NaLaS2 in P2/m was studied in an optimally tuned hybrid (PBE-based, with a spin-orbit correction), where its theoretical optimally tuned hybrid-functional separation between the lowest direct gap and the fundamental gap equals 0.00 eV. A (0001)-oriented surface of rhombohedral Al4C3 in R-3m was studied in r²SCAN+rVV10, where its surface energy γ equals 1.40 J/m². LaAl4C3N in Cm was studied in DFT-r2SCAN, where its cell volume per atom equals 12.5 A^3/atom. chalcopyrite BeCN2 in I-42d was studied in DFT-r2SCAN, where its bulk modulus B equals 332 GPa. LaOsSi in P4/nmm was studied in DFT-r2SCAN, where its cell volume per atom equals 21.7 A^3/atom. Within r²SCAN, GaN incorporating 2% AlN and 10^15.2 magnesium atoms per cm³, grown at 950 °C with anion share 1 under a hydrogen pressure of 10^0 bar and subsequently heat-treated at 950 °C (remark: hydrogen from H2 or its compound with the anion, whichever gives it the lower chemical potential) is found to have an EF at 300 K of 0.287 eV and an acceptor ionization energy of 0.219 eV. The (0001) surface of Ti2SnC MAX phase in P63/mmc was studied in PET-MAD (on structures that it relaxed, not DFT), where its activation energy for dissociative chemisorption of H2(g) (ML potential energies and geometries) equals 0.00 eV. Within DFT-r2SCAN, rock-salt HfC is found to have a cell volume per atom of 12.5 A^3/atom.